Calculated properties

According to PBE0-D3(BJ) on r2SCAN+rVV10 geometries, the reaction Al-O + H2O → Al-OH + H-O of one molecule with one Al-O bond in a-Zr₂Al₂O₇ (at one 1.81 Å bond between the attacked Al (bonded to 5 O) and the leaving O (bonded to 1 Al and 2 Zr, at 101° and 125° to the bond), selected for its low transition state) (remark: barely checked against measurements; a learned potential made the glass; other bonds change too; probably about 0.2 eV too low, to judge by coupled cluster on molecules; the search is unsure in glasses with a metal; the attacked bond doesn't fully break) has an E(TS) − E(free molecule) − E(empty glass) of 0.22 eV and a ΔE‡ relative to the molecule's lowest minimum beside the bond of 0.17 eV.
At the ωB97X-D3(BJ) level, the product complex of the gas-phase abstraction Ni(acac)2 + OH → Ni(CH3C(O)CHC(CH2)O)(acac) + H2O (quartet; acac: acetylacetonate) (remark: a ground state's spin is unsure) shows a ΔS(298 K, 1 bar) relative to separated reactants of -142.0 J/(mol K).
At the HSE06 (relaxed in HSE06) level, the chlorine-on-oxygen substitutional defect in amorphous indium-gallium-zinc oxide (In:Ga:Zn molar ratio of 2:3:1) (at an O site with original bond lengths of 1.84 and 1.87 Å (Ga–O) and 2.07 Å (In–O), EF at the CBM, relative to ½Cl₂ and ½O₂) (remark: a learned potential made the glass; not checked against measurements; one site in one model; the ion has left its site, so it's more like an interstitial near a neutral vacancy; includes a lasting rearrangement of the glass; the glass itself moved as HSE06 relaxed it) shows a defect formation energy, q = -1 of 3.32 eV.
At the r2SCAN (VASP) level, AlB2-type MgB₂ in P6/mmm, #191 (remark: not checked against measurements) shows a combined area of the spin-up and spin-down Fermi surfaces of 32.8 Å⁻², an average carrier speed at the Fermi level of 9.56 ×10⁵ m/s and a N(EF) of 0.218 states/(eV atom).
At the DFT-HSE06 level, the point defect La_Al in α-Al₂O₃ in R3̄c, #167 (charge +1, spin 1/2, about C1 symmetry, nucleus: Al with 6 O at 1.84 to 1.98 Å, 1.88 Å from the atom with the most spin) shows a ²⁷Al CQ of 1.44 MHz, an asymmetry parameter η of 0.75, a spin density integrated over the atom's Voronoi cell of -0.005 electrons, a PAW-sphere s spin population of the atom of -0.001 electrons, an atomic p spin population ρp (PAW sphere) of -0.003 electrons and a d-projected spin magnetization within the atom's PAW sphere of -0.001 electrons.
At the scalar-relativistic PBE0 level, an isolated Ar⁰–Zr⁰ atom pair (lowest electronic state found, head-on collision, vs. center-of-mass energy) (remark: not checked against measurements) shows a classical turning point at 1 eV of 2.266 Å, a classical turning point at 3 eV of 1.996 Å, a classical turning point at 10 eV of 1.685 Å, a classical turning point at 30 eV of 1.388 Å, a classical turning point at 100 eV of 1.070 Å and a classical turning point at 300 eV of 0.808 Å.
At the DFT-r2SCAN level, Si (Fd-3m) substitutionally doped with 1.5×10²¹ cm⁻³ Al (3.12 at.%) (neutral dopants arranged periodically, fixed undoped r2SCAN cell, without spin-orbit interaction) (remark: not checked against measurements) shows a number of mobile holes per impurity atom of 1.
At the B3LYP-D4/C-PCM with no outer waters level, [Cu(C₂H₄N₄)(OH)] in water (linear, singlet, ligand bound by 1 ring N, protonated at ring N; ligand, in any protonation state: 3-amino-1,2,4-triazole) shows a length of the bond between Cu and the ring N of the ligand of 1.890 Å and a bond length R(Cu–OH) of 1.843 Å.
At the optB88-vdW//rev-vdW-DF2 level, adsorbed SiIN(C(CH₃)(NCH(CH₃)₂))(CH(CH₃)₂) on the silicon-terminated (111) surface of CoSi₂ (remark: the same calculation in rev-vdW-DF2 missed its lab check) shows a formation energy with gas-phase CH₄, NH₃, SiH₄, HI and H₂ molecules as reference of 3.51 eV.
According to ωB97M-V//ωB97X-D3(BJ), the gas-phase ligand exchange ReF6 + Si2H6 → ReHF5 + SiH3SiH2F (remark: not checked against measurements; strong spin-orbit coupling is left out) has a H(TS) − H(separated reactants) at 298 K on the doublet (S = 1/2) surface of 72.8 kJ mol⁻¹.
At the TASK level, Sn_Zn-H complex near the a-Al₂O₃/a-InGaZn₄O₇ interface (at a depth of 6.8 Å in amorphous InGaZn₄O₇ from interface 1) (remark: one site in one model; one charge is only metastable; the glass itself may hold the carrier; the same calculation in HSE06 missed its lab check) shows an Et − Ev (+3/+2), a-InGaZn₄O₇ of 2.43 eV.
According to PBEsol + Boltzmann transport with a constant mean free path, Zr₃As₂ in Pnma, #62 (r2SCAN-relaxed structure, b < c < a) (remark: not checked against measurements) has a transverse Lorentz-force magnetoresistance Δρ/ρ (mean over three axes, B × MFP = 100 T nm) of 5.2 %, a transverse Lorentz-force magnetoresistance Δρ/ρ (mean over three axes, B × MFP = 1000 T nm) of 100 %, a longitudinal orbital MR (three-axis average, field × mean free path = 100 T nm) of 2.3 % and a longitudinal orbital MR (three-axis average, field × mean free path = 1000 T nm) of 31 %.
According to DD-PBE0 on HSE06 geometries, the (Oᵢ + Al_Ga) complex in ZnGaInO₄ in P2/m, #10 (Ga and Zn ordered in rows, charge +1, spin 1/2, about Cs symmetry, nucleus: In with 6 O at 2.16 to 2.24 Å, 4.62 Å from the atom with the most spin) has a ¹¹⁵In nuclear quadrupole coupling constant of 186 MHz and a spin density integrated over the atom's Voronoi cell of -0.001 electrons.
According to RPBE on r2SCAN geometries, substitutional sodium on an copper site in a-Cu₅₀Ta₅₀ (unweighted average over sites) (remark: not checked against measurements; a learned potential made the glass; only 2 sites gave a value) has an energy of substitution with Na and Cu chemical potentials taken from the bulk elements of 2.58 eV.
At the r2SCAN+rVV10 level, one Kr atom in amorphous Si₂₈B₆P₄O₇₅ (BPSG, 3 B : 2 P : 14 Si) (transition state at the bottleneck of one cell, in a ring of 5 Si, 2 B and 7 O atoms, centered 2.01 Å from the nearest atom of the unperturbed glass, shortest contact Kr–O 2.63 Å) (remark: the glass is a bond-switching model; bonds of the glass change; counted from a lower form of the glass) shows an atoms-in-molecules (AIM) charge on krypton of 0.02 e, a maximum atomic displacement of the glass of 2.23 Å and a ΔE_strain of the amorphous host of 0.99 eV.
According to PBE0-D3(BJ)//ωB97X-D3(BJ), the production of OH⁻ plus RuF by dissociative attachment of a free electron to vapor-phase RuF(OH) (remark: not checked against measurements) has an Eth (thermochemical, 0 K) of 2.49 eV.